DFT results

compound, symmetry, case, functional, remark, result
MoNb2Si3Ge3, C2, -, r²SCAN, -, formation enthalpy -0.34 eV atom⁻¹
In2Au4BiSb, Amm2, -0.8% uniaxial strain along [010], r²SCAN, doubtful, strain energy Es 0.056 meV per atom
Y3Ni2MnAl3, P-62m, "biaxial ε∥ = -1.5%, (0001) plane", MS-B86bl, -, "near-Fermi-level density of states (DOS, window half-width ≈ 0.2 eV) 0.647 states/eV per atom; degree of spin polarisation around EF 15.35 %; maximum local spin moment 3.062 Bohr magnetons"
SrPdCl6, R-3m, -, PBEsol+DMFT, -, maximum PM-phase persistent d-shell moment 0.000 Bohr magnetons; maximum short-time (τ = 0) d-shell moment 1.064 Bohr magnetons
Al3BN4, P-6m2, -, LDA, -, calculated minimum direct band gap 2.323 eV
AlIn2Se3, P1, -, GW (G0W0@r2SCAN), -, calculated bandgap energy 2.13 eV
Ir3Fe, Cmcm, "biaxial ε∥ = +2%, (001) plane", HSE, -, calculated bandgap energy 0.00 eV
MgCoIrSn, F-43m, +3% biaxial strain in the (110) plane, GGA-PBEsol, -, magnetization M 0.09 μB per atom